First-principles data

[WC] Fe14CoNi (I4/mmm): magnetization M = 2.15 μB per atom
[DFT (PBEsol)] BaCrS2 (P4/nmm), (100) surface, 6.8 Å film: magnetization M = 1.00 μB per atom
[r2SCAN meta-GGA] RuCoPbO6 (11-20) (P312), film 10.1 angstroms in thickness (remark: doubtful): magnetization M = 0.11 μB per atom
[r2SCAN meta-GGA] V2Fe3Al (P4/mmm): magnetization M = 0.17 μB per atom
[optPBE-vdW] ordered RbMo0.5W0.5Cl6 (R-3m): magnetization M = 0.12 μB per atom
[r2SCAN meta-GGA] MnZn11Ga (Cm): magnetization M = 0.21 μB per atom
[DFT (PBEsol)] Fe3Pt2Ni (P4/mmm): magnetization M = 1.61 μB per atom
[DFT (PBEsol)] Ti4IrCo (P4/mmm): magnetization M = 0.02 μB per atom
[DFT (PBEsol)] Fe5Al2 (0001) (R-3m), film 11.6 angstroms in thickness: magnetization M = 1.56 μB per atom
[r2SCAN meta-GGA] Ag2Cu2TeO6 (C2/m) (remark: not the ground state): magnetization M = 0.18 μB per atom
[DFT (PBEsol)] CoPt5 (101) (P4/mmm), film 10.6 angstroms in thickness: magnetization M = 0.51 μB per atom
[r2SCAN+rVV10] YMn2Ga4 (I4/mmm): magnetization M = 0.87 μB per atom
[DFT (PBEsol)] YFe4Sn6 (001) (I-42m), film 9.4 angstroms in thickness: magnetization M = 0.56 μB per atom
[WC] CaCoMnGe2 (I-4m2): magnetization M = 0.48 μB per atom
[r2SCAN meta-GGA] FeRh2Al3 (101) (P4/mmm), film 8.3 angstroms in thickness: magnetization M = 0.20 μB per atom
[r2SCAN meta-GGA] Hf4CrN4 (I4/m): magnetization M = 0.17 μB per atom